First-principles data

Calculations on a neutral O vacancy (next to 1 Ge and 2 Si) in SnGeSi2O8 (Cmmm) (24-atom cell, from the pure elements) with PBE+D3(BJ) yield a ΔE<sub>f</sub> of 4.13 eV.
With PBE, we obtain for a substitutional Ga impurity at the Si site (site 2 of 3) in SiC (Imm2) (1 out of 15) a calculated maximum gap around the Fermi energy of 0.339 eV and a calculated HOMO-LUMO energy gap ΔE<sub>HL</sub> of 0.000 eV. Experimentally, undoped SiC (6H, P63mc) has a band gap of 3.02 eV.